Compound; Symmetry; Method; Magnetic moment per atom [μB/atom]
Cu16CdZn7Si7PoTe32; Cm, #8; HSEsol; 0.00
Li2BaGeS4; I-42m, #121; r²SCAN; 0.00
BaSr11Fe8O24; C2/m, #12; r²SCAN; 0.00
Pd5ZnAl5; P3m1, #156; r²SCAN; 0.00
K2Li3MnO4; I41/acd, #142; r²SCANh; 0.00
KNaSr4Ti4Ta2N12; P4/nmm, #129; r²SCAN; 0.00
Ba2BiMgO6; Fm-3m; r²SCAN+rVV10; 0.10
CsPt3CdIn4; P-4m2, #115; r²SCAN+rVV10; 0.00
KSc3In2Se6; Cmcm, #63; r²SCAN; 0.00
InAlO3; R3c, #161; r²SCAN; 0.00
Sr10(AsO4)6(O2); P-6, #174; r²SCAN+rVV10; 0.00
Y3ReC6; P63/m, #176; r²SCAN; 0.00
W2Re; C2/m; r²SCAN; 0.00
RhBi2; Pa-3; r²SCAN+rVV10; 0.00
ScNiGe; Pnma, #62; r²SCAN; 0.00
Nb10S16F3; P3m1, #156; r²SCAN+rVV10; 0.00